Calculated properties

Compound	System	Theory	Remark	Isotropic hf interaction constant a of ⁶⁹Ga [MHz]	Dipolar hyperfine coupling T(⁶⁹Ga) (A∥ = A_iso + 2T) [MHz]
hexagonal gallium nitride	Li(i)-Ca(Ga) complex, charge +1, spin 1/2, about Cs symmetry, nucleus: Ga with 4 N at 1.92 to 1.96 Å, 1.96 Å from the atom with the most spin, mean of 2 alike	r²SCAN on HSE06 geometries	the isotropic part lacks core polarization; in a test radical the isotropic part was over 25% off the all-electron value	-85.4	-2.13